weberite strontium pyroantimonate, neutral vacancy on the antimony sublattice (site 1 of 2), 44-atom host supercell, chemical potentials taken from the elemental phases; GAM (remark: doubtful: it includes the strain energy of another functional's geometry); E_form 13.1 eV
ZrTiTe4 (P2/m), neutral N interstitial, 48-atom cell, from the pure elements; r2SCAN meta-GGA (remark: doubtful: it includes the strain energy of another functional's geometry); E_form 0.2 eV
MgY₃Zn₄ (R3̄m, no. 166), neutral vacancy on the zinc sublattice (8-fold site), 32-atom host supercell, chemical potentials taken from the elemental phases; r2SCAN meta-GGA; E_form 1.2 eV
CdHgTe2 (Pm), neutral Cd vacancy (site 1 of 3), 24-atom cell, from the pure elements; r2SCAN meta-GGA; E_form 2.6 eV
niobium gallium carbide (R3̄m, no. 166), neutral vacancy on the niobium sublattice, 28-atom host supercell, chemical potentials taken from the elemental phases; DFT (PBEsol); E_form 3.1 eV
Zr₂VS₄Te₂ (Cm, no. 8), neutral antisite vanadium on the zirconium sublattice (4-fold site), 27-atom host supercell, chemical potentials taken from the elemental phases; rVV10; E_form 2.0 eV
Y3AlO6 (R-3), neutral Y vacancy, 40-atom cell, from the pure elements; MACE-MPA-0+D3(BJ) (machine-learned potential); E_form 12.5 eV
LaRuGe (P4/nmm, no. 129), neutral vacancy on the ruthenium sublattice, 24-atom host supercell, chemical potentials taken from the elemental phases; DFT-LDA (remark: doubtful: it includes the strain energy of another functional's geometry); E_form 1.5 eV
MoPtNi₂ (I4/mmm, no. 139), neutral vacancy on the platinum sublattice, 32-atom host supercell, chemical potentials taken from the elemental phases; DFT (PBEsol); E_form 2.6 eV
HfTi₄NbN₆ (P4mm, no. 99), neutral antisite titanium on the niobium sublattice, 48-atom host supercell, chemical potentials taken from the elemental phases; TM (remark: doubtful: it includes the strain energy of another functional's geometry); E_form -1.5 eV
Ru₇IrSi₈ (Fmmm, no. 69), neutral antisite iridium on the silicon sublattice (next to 8 Ru), 32-atom host supercell, chemical potentials taken from the elemental phases; r²SCAN+SOC (remark: doubtful: it includes the strain energy of another functional's geometry); E_form 2.6 eV
HfTi₃P₂ (I4mm, no. 107), neutral vacancy on the phosphorus sublattice (next to 4 Hf and 5 Ti), 30-atom host supercell, chemical potentials taken from the elemental phases; SevenNet-l3i5 (machine-learned potential); E_form 4.3 eV
PtV₂Se₆ (C2/m, no. 12), neutral vanadium interstitial, 27-atom host supercell, chemical potentials taken from the elemental phases; r2SCAN meta-GGA (remark: doubtful: it includes the strain energy of another functional's geometry); E_form -1.5 eV
lithium hydrogen selenide (Cc, no. 9), neutral vacancy on the lithium sublattice, 72-atom host supercell, chemical potentials taken from the elemental phases; DFT-LDA (remark: doubtful: it includes the strain energy of another functional's geometry); E_form 3.5 eV
Ba₄Mg₂RhCu (P6̄m2, no. 187), neutral antisite magnesium on the copper sublattice, 32-atom host supercell, chemical potentials taken from the elemental phases; HSE06 hybrid DFT (remark: doubtful: it includes the strain energy of another functional's geometry); E_form 0.6 eV
KCuHfS₃ (Cmcm, no. 63), neutral antisite hafnium on the copper sublattice, 36-atom host supercell, chemical potentials taken from the elemental phases; AM05 (remark: doubtful: it includes the strain energy of another functional's geometry); E_form 0.2 eV
Sc₂Zr₂BiAs (I4mm, no. 107), neutral vacancy on the scandium sublattice (9-fold site), 30-atom host supercell, chemical potentials taken from the elemental phases; DFT-LDA (remark: doubtful: it includes the strain energy of another functional's geometry); E_form 2.5 eV
Ga₃Al₅P₇As (R3m, no. 160), neutral vacancy on the phosphorus sublattice (site 3 of 7), 48-atom host supercell, chemical potentials taken from the elemental phases; HSE06 hybrid DFT (remark: doubtful: it includes the strain energy of another functional's geometry); E_form 4.1 eV
Ga2Al3N2P3 (P1), neutral P vacancy (site 1 of 3), 30-atom cell, from the pure elements; r2SCAN meta-GGA; E_form 3.3 eV
MnNi₅P (P4/mmm, no. 123), neutral vacancy on the manganese sublattice, 28-atom host supercell, chemical potentials taken from the elemental phases; HSE06 hybrid DFT (remark: doubtful: it includes the strain energy of another functional's geometry); E_form 2.7 eV
SrCuBiSe3 (P-1), neutral Se vacancy (5-fold site), 36-atom cell, from the pure elements; PET-OMAD-S (machine-learned potential); E_form 2.1 eV
MgPb₃S₃Se (P1, no. 1), neutral vacancy on the magnesium sublattice, 32-atom host supercell, chemical potentials taken from the elemental phases; r²SCAN+rVV10; E_form 4.2 eV
Zr₄SnC₂Se (P6̄m2, no. 187), neutral antisite selenium on the carbon sublattice, 32-atom host supercell, chemical potentials taken from the elemental phases; HSE06 hybrid DFT (remark: doubtful: it includes the strain energy of another functional's geometry); E_form 1.1 eV
In₄GaNAs₄ (I4̄, no. 82), neutral antisite indium on the arsenic sublattice, 30-atom host supercell, chemical potentials taken from the elemental phases; DFT (PBEsol); E_form 2.2 eV